{"compound": "Hf₃GeO₈", "space_group": "Pmm2", "system": "3 GPa", "method": "PET-OMAD-S+D3(BJ) (machine-learned potential)", "volume per atom [Å3/atom]": 10.4}
{"compound": "Sc₃Ta₃Bi₂", "space_group": "Amm2", "system": "2 GPa", "method": "PET-OMAD-S (machine-learned potential)", "volume per atom [Å3/atom]": 20.0}